When Ca3Ag2Zn (space group P4/mmm) is calculated with HSE06, the density of states within about 0.4 eV of the Fermi energy is 0.586 states/eV per atom.
When a substitutional Cd impurity at the Mg site (Cd$_{Mg}$) in Mg-Hf-Pd compound Mg$_{2}$HfPd$_{9}$ (space group P4/mmm, #123) (site fraction 1/4) is calculated with BEEF-vdW, the density of states within about 0.4 eV of the Fermi energy is 0.798 states/eV per atom.
We ran r2SCAN+D3(BJ) on a substitutional Ta impurity at the Ti site (Ta$_{Ti}$) in scandium hafnium titanium antimonide (ScHfTi$_{2}$Sb$_{2}$) (space group I4mm, #107) (site fraction 1/10) and found that its density of states within about 0.4 eV of the Fermi energy is 0.713 states/eV per atom.
When a substitutional Cd impurity at the Ni site (Cd$_{Ni}$) in nickel chromium sulfide (NiCr$_{2}$S$_{4}$) (space group I4$_{1}$/amd, #141) (site fraction 1/4) is calculated with r2SCAN (remark: doubtful), the density of states within about 0.4 eV of the Fermi energy is 0.263 states/eV per atom, the spin polarisation near the Fermi level is 31.19 %, the net spin magnetization integrated over the cell is 21.22 μ_B and the largest local magnetic moment (spin contribution) is 2.871 μ_B.
When a substitutional Ga impurity at the In site (Ga$_{In}$) in Cr-Pd-In compound CrPd$_{6}$In (space group Pmmm, #47) (site fraction 1/4) is calculated with PBEsol, the density of states within about 0.4 eV of the Fermi energy is 0.937 states/eV per atom, the net spin magnetization integrated over the cell is 0.000 μ_B and the largest local magnetic moment (spin contribution) is 2.803 μ_B.
We ran r2SCAN on gadolinium palladium silicide (GdPd$_{2}$Si) (space group Pnma, #62) and found that its density of states within about 0.4 eV of the Fermi energy is 0.397 states/eV per atom, its spin polarisation near the Fermi level is 10.67 % and its largest local magnetic moment (spin contribution) is 7.121 μ_B.
When Ti substituting for Sc (next to 6 S) in Sc4SeS3 (space group Pm-3m) (1 in 16) is calculated with r2SCAN, the density of states within about 0.4 eV of the Fermi energy is 0.603 states/eV per atom.
We ran BEEF-vdW on the La-Cu-In compound LaCu$_{4}$In (space group Cmmm, #65) and found that its density of states within about 0.4 eV of the Fermi energy is 0.541 states/eV per atom.
When a neutral Au antisite on the Pt site (Au$_{Pt}$) in Pt-Au compound PtAu (space group P6$_{3}$/mmc, #194) (supercell size: 48 atoms) is calculated with vdW-DF3-opt2, the density of states within about 0.4 eV of the Fermi energy is 0.668 states/eV per atom.
We ran LDA on a neutral vacancy on the Ga sublattice (V$_{Ga}$) (site 2 of 2) in Mg-Ga compound Mg$_{3}$Ga (space group R$\bar{3}$m, #166) (supercell size: 32 atoms) and found that its density of states within about 0.4 eV of the Fermi energy is 0.355 states/eV per atom.
When Cd substituting for Si in C40 TiSi2 (space group P6222) (5.56% Cd) is calculated with r2SCAN, the density of states within about 0.4 eV of the Fermi energy is 0.467 states/eV per atom.
We ran MN15-L on a neutral vacancy on the Hf sublattice (V$_{Hf}$) (site 2 of 2) in hafnium tantalum selenide (Hf$_{3}$TaSe$_{8}$) (space group P$\bar{3}$m1, #164) (supercell size: 36 atoms) and found that its density of states within about 0.4 eV of the Fermi energy is 0.418 states/eV per atom.
When a substitutional Cu impurity at the Zn site (Cu$_{Zn}$) in lanthanum zinc carbide (LaZnC) (space group C2/m, #12) (site fraction 1/8) is calculated with optB88-vdW, the density of states within about 0.4 eV of the Fermi energy is 0.706 states/eV per atom.
We ran HSEsol on the Pt-Au-Ag compound PtAuAg$_{2}$ (space group Pmm2, #25) and found that its density of states within about 0.4 eV of the Fermi energy is 0.267 states/eV per atom.
We ran HISS on a substitutional Sn impurity at the Zn site (Sn$_{Zn}$) (next to 1 Co, 2 Mg and 9 Zn) in Mg-Co-Zn compound MgCoZn$_{11}$ (space group P$\bar{1}$, #2) (site fraction 1/22) and found that its density of states within about 0.4 eV of the Fermi energy is 0.239 states/eV per atom.
When the Dy-Ag-Cu compound DyAgCu$_{4}$ (space group F$\bar{4}$3m, #216) is calculated with SCAN+rVV10 (remark: doubtful), the density of states within about 0.4 eV of the Fermi energy is 1.017 states/eV per atom and the spin polarisation near the Fermi level is -54.56 %.